[DFT-HSE06] La9AlGe3S21 (R3): calculated band gap with spin-orbit coupling = 2.84 eV
[DFT-r2SCAN] Sc4Mg5Zr (P4/mmm): nearest neighbours (Mg–Zr) = 3.07 Å, nearest neighbours (Sc–Mg) = 3.08 Å
[DFT-r2SCAN] RhAgSn4 (I4/mcm): colour CIELAB (L*) = 83, colour CIELAB (a*) = 2, colour CIELAB (b*) = 0.00, colour CIELAB (C*) = 2
[r²SCAN+U+rVV10] C5H12MnN2O9 (P-1): electron effective mass = 8.30 electron masses